compound & case & functional & remark & minimum bond distance r$_{min}$(N–Al) [Å] & d$_{max}$(N–Al) [Å] & N–C bond length to the adsorbate [Å] \\
\hline
bare AlN (10$\bar{1}$0) substrate & surface N atom (bonded to 3 Al, and to C of the adsorbate; level with the adsorbate-free surface's top heavy atom) beside intact adsorbed Ru(EtCp)2, surface coverage 0.59 nm⁻² & r²SCAN+rVV10 & partly dissociated, with a bond stretched by over 18% & 1.90 & 1.94 & 1.47 \\